DFT results

Crystal & Symmetry & System & Functional & Remark & Result \\
\hline
(101) surface of α-cristobalite SiO2 with 4.9 single Si-OH groups per nm² & - & reaction O-H* + SiMe3(NMe2) → O-SiMe3* + HNMe2 (SiMe3(NMe2) = (dimethylamino)trimethylsilane), in-plane cell area 1.63 nm², pressure of the gas 10 Pa & transition-state theory on ωB97M-V//r2SCAN+rVV10 & r2SCAN+rVV10 missed its lab check on sticking probabilities & Arrhenius activation energy for reaction from the adsorbed state (250 °C) 0.59 eV; decadic logarithm of the rate coefficient in s⁻¹ for reaction out of the adsorbed state at 250 °C 5.7; log10 of the reverse rate constant in s⁻¹ at 250 °C 3.2; log10 of the reaction probability per surface collision at 250 °C -3.8 \\
O vacancy in an W(110)/monoclinic HfO2(010)/W(110) stack & - & N = 9.4×10¹³ cm⁻², m-HfO2 site coordinated to 3 Hf, 6.3 Å from the electrode's outermost plane at interface 1 & LAK & one site in one model; far spins add noise; not checked against measurements & E^f at E_F of the metal electrode, vs. O2 molecules 6.74 eV; E_scav(O), this site → interstitial in the electrode interior (negative = exothermic) 7.54 eV; ΔE(O: this site → nearer interface), negative if favorable 1.87 eV \\
acetylacetonate release MoO2(acac)* → MoO2* + acac* on molybdenum (111) & - & acac: acetylacetonate & harmonic transition-state theory on optB88-vdW//rev-vdW-DF2 & the same calculation in rev-vdW-DF2 missed its lab check on barriers; an earlier saddle may be higher; no saddle, and the path may rise further & log10 k_f(200 °C) in s⁻¹ 8.1; log10 k_f(300 °C) in s⁻¹ 9.0; log10 k_f(400 °C) in s⁻¹ 9.6; log10 of the reverse reaction rate per site in s⁻¹ at unit coverages and 300 °C 3.5 \\
a-InGaZnO4 at a low density of 5.53 g/cm³ & - & O atom (neighbours In at 2.04 Å (which has 5 O), In at 2.10 Å (5 O), In at 2.11 Å (6 O)), undefected host, quenched structure no. 2, broadening width 1 eV, energies corrected to reproduce the experimental peak in ZnO & LAK with a full core hole on r2SCAN geometries & such values missed their lab check; a learned potential made the glass & O K-edge absorption onset at a cross section of 0.25 Mb 531.44 eV; centre of gravity of the oxygen K-edge X-ray absorption spectrum over 528–548 eV 538.22 eV; energy of the 1st of 3 peaks in the oxygen K-edge X-ray absorption spectrum 533.2 eV; E_peak (O K-edge XAS, 2nd of 3 peaks) 536.3 eV; oxygen K-edge NEXAFS peak position (3rd peak out of 3) 539.7 eV \\
trifluoroacetylacetone (enol) adsorbed on bare Cu(111) & - & molecular adsorption, coverage 1.14 nm⁻² & r2SCAN+rVV10 & - & shortest nonbonded distance from O of the adsorbed species to Cu of the substrate surface 2.72 Å \\
gaseous InMe(NMe3) & - & name: methyl(trimethylamine)indium & CCSD(T)//ωB97X-D3(BJ) & not checked against measurements & vertical ionization energy 6.74 eV; AIE 6.44 eV \\
monoclinic hafnium dioxide & - & Zr–vacancy defect pair (ZrHf–VO), 4-fold Hf-coordinated O site, mean distance 2.20 Å, total magnetic moment 0 μB for q = 0 and 1 μB for q = -1 & HSE06 hybrid DFT & such energies were too low in their lab check & vertical optical ionization energy, electron to the conduction band, initial charge state -1 1.36 eV \\
additional O atom in a-Ti37Al27C36 & - & averaged over supercells, no ZPE correction & RPBE on rescaled r2SCAN geometries & not checked against measurements; the glass itself settled at a site, which makes this unsure; a site's energy may be too low, if the glass itself settled; a most stable site has a host atom moved to another place, and a lower one may have been missed; a learned potential made the glass & ΔE_sol per atom from triplet O2(g) at the lowest-energy site -4.01 eV \\
NF3 adsorbed on Ir(111), with a quarter layer of O in fcc hollows (2×2) & - & coverage 0.98 per nm², intact & r2SCAN+rVV10 & not checked against measurements; at best metastable, as a reacted form is lower in r2SCAN+rVV10 & adsorption energy E_ads (negative = exothermic) -0.65 eV \\
H/Si(100)-(2×1) at 1 ML coverage (one H on each dimerized Si) & - & band of the bend of SiH bonded to three Si (2 modes per cell) at the reacting site before the step Si-H* + Si(nPr)(OMe)3 → Si-Si(nPr)(OMe)2* + MeOH, cell area 1.2 nm² & DFT (PBEsol) & not checked against measurements; rough, from few k-points & per-cell infrared absorption intensity summed over x and y in the surface plane 580 km/mol \\
Cl-precovered Rh(111) (6.0 Cl per nm²) with adsorbed Al(CH3)3 & - & surface cell area 1.01 nm² & r2SCAN+rVV10//rev-vdW-DF2 & the same calculation in rev-vdW-DF2 missed its lab check on clean surfaces; the layer rearranges into a higher form than its reference, and a lower one may exist; the slab's lower magnetic state isn't used & E_ads (negative if bound) -1.85 eV; change in adsorbate binding energy from the clean surface (positive = weakened, negative = strengthened) 0.79 eV \\
CH3N(C)CHCHN(CH2)CH2 adsorption on Ni-terminated δ-Ni2Si(100), axes ordered b < a < c & - & - & optB88-vdW//rev-vdW-DF2 & the same calculation in rev-vdW-DF2 missed its lab check & ΔE_form with CH4, NH3 and H2 gases as the energy reference 7.42 eV \\
reaction Ru(C2H5)Cp(CO)2* → Ru(C2H5)(CO)2* + (Cp)* on Ru(0001) & - & - & RPBE//rev-vdW-DF2 & DFT didn't follow the whole path & E_a from the adsorbed reactant 0.68 eV; E_TS relative to the gas-phase reactant 0.33 eV \\
polar o-Hf0.5Zr0.5O2 with 6.25% of the cations replaced by Ti & - & film orientation (001), biaxial strain -3%, one Hf15Zr15Ti2O64 SQS, switching path: uniform, via tetragonal & r2SCAN meta-GGA & the same calculation in r2SCAN+rVV10 missed its lab check; real films switch at far lower fields & forward intrinsic coercive field (maximum-slope estimate from the switching path) 16.4 MV/cm; E_c,int from the path's maximum slope, backward direction 16.3 MV/cm \\
the aqueous equilibrium C2H3O2S⁻ ⇌ C2H2O2S²⁻ + H⁺ & - & ligand, in any protonation state: thioglycolate & PBE0-D3(BJ)/SMD//B3LYP-D4 with 12 explicit outer waters & the method's mean absolute error on like measurements is 1.6 log units & acid dissociation exponent at 25 °C 5.7 \\
clean (111) facet of Cu2O & - & ordered monolayer of the thiol C12H26S (R-SH → RS* + H*, R = dodecyl, H* on a surface anion) & BEEF-vdW on rev-vdW-DF2 geometries & not checked against measurements; a non-stoichiometric surface may be more stable; a small difference, which magnifies errors; at one density or more, the molecules pull a cation off the surface, and may etch it; at one density or more, includes a rearrangement of the surface & reaction energy ΔE_r per molecule inserted into the monolayer (from 3.23 to 4.84 molecules/nm², negative if downhill) -1.8 eV \\
oxygen vacancy near the a-HfO2/a-Al2O3 interface & - & interface 2, depth 1.9 Å into a-Al2O3, CN(Al) = 3, CN(Hf) = 1, Fermi energy at the a-HfO2 VBM, molecular O2 as reference & HSE06 hybrid DFT & one site in one model; not converged with the cell's size; not checked against measurements & E_f (q = +1) 3.02 eV \\
AlCl3 on clean Ta(110) & - & coverage 0.81 per nm², reacted: split into Al (on Ta) and 3 × Cl (on Ta), 3 Al-Cl bonds opened & rev-vdW-DF2 & the same calculation in r2SCAN+rVV10 missed its lab check; counts from the monomer, though the vapour can be largely dimers & energy change on reactive adsorption of the gas-phase molecule (negative if exothermic) -4.40 eV \\
gaseous CoOF & - & name: fluorooxocobalt & PBE0-D3(BJ)//ωB97X-D3(BJ) & not checked against measurements & EA_vert 2.50 eV; adiabatic electron affinity E_ea 2.52 eV; negative-ion vertical detachment energy 2.62 eV \\
aqueous cleavage of the Si-O bond of SiH(SiH3)2-OH (a cluster model of silicon) by HF2⁻ & - & 3 added explicit waters, c(etchant) = 1 mol/L, along the associative path & DLPNO-CCSD(T)/CBS//B3LYP-D4 plus ωB97M-V/SMD solvation & this method missed its lab check; the change with temperature is unreliable & per-bond log10 TST rate (rate in s⁻¹) for 1 M etchant at T = 80 °C 1.8 \\
BaPb & Cmcm & r2SCAN structure, axes c < a < b & HSE06 hybrid DFT & - & G/A (ballistic) across (111) 0.143 ×10¹⁵ S/m² \\
a-In–Ga–Zn–O with cation ratio In:Ga:Zn = 1:4:1 & - & In atom (neighbours O at 2.14, 2.15, 2.16, 2.22 and 2.23 Å; nearest metal Ga at 3.00 Å; 4.3 Å from the defect) at an O vacancy (charge +1; the missing O was bonded to 1 In and 2 Ga; nearest metals In at 1.2 Å, Ga at 2.6 Å, Ga at 3.1 Å, Ga at 3.3 Å and Zn at 3.4 Å) & HSE06 on r2SCAN geometries & not checked against measurements; a learned potential made the glass; this method's Ga and In couplings were 30 to 70% too small in two measured radicals; the isotropic part lacks core polarization; this form is never the stable one in HSE06 & a_iso(¹¹⁵In) 61.1 MHz; A_min(¹¹⁵In) (hyperfine principal value of smallest magnitude) 60.5 MHz; middle eigenvalue of the In-115 hyperfine matrix (ordered by magnitude) 61.0 MHz; ¹¹⁵In hyperfine coupling tensor principal component (largest in magnitude) 61.8 MHz \\
V_O + NH complex near the a-HfO2/a-InGa3Zn2O8 interface & - & within non-crystalline HfO2, 0.2 Å from interface no. 1 & TASK & one site in one model; a metastable level in HSE06; the glass itself may hold the carrier; the passivant doesn't stay bonded at the defect; includes a wider rearrangement of the stack; the same calculation in HSE06 missed its lab check & thermodynamic charge-state transition energy (+2/+1) measured from the valence band top of amorphous InGa3Zn2O8 2.65 eV \\
t-ZrO2:Mn (P42/nmc) with 6.25% Mn on the cation sublattice and 3.12% charge-compensating V_O on the O sublattice & - & unstressed, disorder represented by a single Zr30Mn2O62 quasirandom cell & r2SCAN+rVV10 & this method missed its lab check & mean static k value at fixed strain 40.4; smallest principal component of the clamped static dielectric tensor 20.6; intermediate principal value of the clamped static dielectric tensor 48.7; highest principal static relative permittivity at constant strain 52.0 \\